CsHgBiF6 in #149 by HISS -> compression modulus 21 GPa
Sc3AlN4 in #65 by DFT-r2SCAN -> volume 11 Å³ per atom
VTaGe4 in #12, at p = 5 GPa by r2SCAN+SOC -> volume 15 Å³ per atom
ScMoSnN in #164 by r2SCAN-L -> formation energy from the elements -0.7 eV per atom
LaTeO3F in P-1, +1% uniaxial strain along [100] by DFT-PBEsol -> volume 19 Å³ per atom
RbHS (rubidium hydrosulfide) in #11, biaxial ε∥ = +1.5%, (010) plane by RS-DDH -> theoretical direct band gap 5.807 eV
Ti3NbAl4 in #6 by DFT-r2SCAN -> volume 16 Å³ per atom
Hg4SSe3 in #8 by r2SCAN0 -> theoretical E_gap 0.6 eV
infinite-layer SrCuO2, +2.25% [100] uniaxial strain by HSEsol -> lowest zone-center optical phonon frequency (negative if imaginary) 154.6 cm-1
NaRbK2OI2 in #107 by SevenNet-l3i5 (machine-learned potential) -> lowest zone-center optical phonon frequency (negative if imaginary) 19.72 cm-1
LiCaBO3 (lithium calcium borate) in #2 by MACE-MPA-0+D3(BJ) (machine-learned potential) -> Hill-averaged shear modulus GH 32.08 GPa, VRH-averaged elastic modulus E 85.24 GPa, Poisson's ratio (Hill) 0.328, polycrystalline longitudinal sound velocity 6.925 km s⁻¹, vt (polycrystal) 3.500 km s⁻¹, ΘD (elastic) 522.4 K
PbBr3 in #12 by rVV10 -> lowest zone-center optical phonon frequency (negative if imaginary) 25.76 cm-1
SrLa3Al8 in #156 by DFT (LDA) (remark: doubtful: it includes the strain energy of another functional's geometry) -> formation energy from the elements -0.4 eV per atom
Y2PtAu in #123 by DFT-r2SCAN -> formation energy from the elements -1.1 eV per atom
BaSrBi2O2S3 in #8 by DFT-PBEsol (remark: without LO-TO splitting) -> highest-frequency Γ mode without LO–TO splitting 548 cm-1
CrB-type yttrium monosilicide in #63, -4.5% [010] uniaxial strain by DFT (LDA) -> lowest zone-center optical phonon frequency (negative if imaginary) 159.4 cm-1
AgTi5 in #187 by DFT (LDA) -> near-Fermi-level density of states (DOS, window half-width ≈ 0.2 eV) 1.133 states/eV per atom
Mo2Ru4RhAl in #166 by DFT-r2SCAN -> near-Fermi-level density of states (DOS, window half-width ≈ 0.2 eV) 0.500 states/eV per atom
BaAgO2 in Cmmm by DFT-HSE06 -> theoretical E_gap 0.0 eV
Zr5TiN6 in #164 by DFT (LDA) -> near-Fermi-level density of states (DOS, window half-width ≈ 0.4 eV) 0.358 states/eV per atom
Pd2NiSi6 in P-3m1 by DFT-r2SCAN -> near-Fermi-level density of states (DOS, window half-width ≈ 0.2 eV) 0.308 states/eV per atom
NiAs-type SnCu, strained +1.5% in shear between [0001] and [11-20] by DFT-PBEsol (remark: without LO-TO splitting) -> highest-frequency Γ mode without LO–TO splitting 236 cm-1
GeO (germanium monoxide) in #186 by DFT (LDA) -> volume 15 Å³ per atom
TiRhAs in #216 by PET-OMAD-S+D3(BJ) (machine-learned potential) -> Hill-averaged shear modulus GH 54.88 GPa, VRH-averaged elastic modulus E 148.4 GPa, single-crystal elastic constant C11 216.7 GPa, single-crystal elastic constant C12 142.1 GPa, single-crystal elastic constant C44 71.13 GPa, Poisson's ratio (Hill) 0.352